r²SCAN+rVV10 predicts that H$_2$S/α-MoO$_3$(010) (clean surface) (coverage 0.77 per nm², intact) has a shortest nonbonded distance from adsorbate S to surface O of 3.19 Å and a largest change in S-H bond length on adsorption of 0.001 Å.